Calculated properties

| Compound | Symmetry | Case | Theory | Remark | Result |
|---|---|---|---|---|---|
| Ga3B3As4Bi2 | P3m1 | [11-20] axis strained by +4.5%, remaining dimensions unchanged | GGA-PBEsol | - | E_strain 17.41 meV/atom; σ (uniaxial, tension positive) 5.886 GPa |
| ZrTi3Si3Ge | Pm | shear strain of +1.8% between the [100] and [010] directions | PET-MAD-S 1.6 (machine-learned potential) | - | E_strain 1.081 meV/atom; σ_shear 1.266 GPa |
| PbSn4S5 | R-3m | +2.4% strain applied along the [0001] axis | PET-OMat-S (machine-learned potential) | - | E_strain 1.820 meV/atom; σ (uniaxial, tension positive) 0.998 GPa |
| ZnGaF5 | Immm | -3% strain applied along the [100] axis | GGA-PBEsol | doubtful: two programs disagree under PBEsol | E_strain 10.18 meV/atom |